DFT results

crystal & space group & system & theory & result \\
\hline
MoSnO$_{4}$ & I4$_{1}$/a & - & HSE06 & calculated least direct gap 2.65 eV; calculated band gap with spin-orbit coupling 2.42 eV \\
VBeZnBO$_{6}$ & C2 & - & r2SCAN & net magnetic moment 0.00 μB/atom \\
TiCs$_{2}$O$_{3}$ & Cmce & - & HSE06 & calculated band gap 5.60 eV \\
BaI$_{2}$O$_{6}$ & C2/c & gap: HSE06, wavelength: 589, thickness: 500 & r2SCAN+rVV10 & calculated Kane energy of the transition across the least direct gap 1.27 eV \\